First-principles data

crystal; symmetry; theory; remark; mixing enthalpy with respect to P63/mcm CoCl3 and P63/mcm CoBr3 [meV atom⁻¹]
CoBr2Cl; Cmcm; LDA; doubtful: it includes the strain energy of another functional's geometry; -2.781